DFT results

DFT (PBE) gives monoclinic Ga6NbTa (C2/m, #12) a near-Fermi-level density of states (DOS, window half-width ≈ 0.4 eV) of 0.224 states/eV per atom.